First-principles data

fluorite-type LuH2, (110) face, 7.0 Å thick layer
functional: PBE
density of states within about 0.2 eV of the Fermi energy: 0.252 states/eV per atom

TiMo intermetallic (Cmmm), (100) face, 9.5 Å thick layer
functional: optB86b-vdW
density of states within about 0.2 eV of the Fermi energy: 1.355 states/eV per atom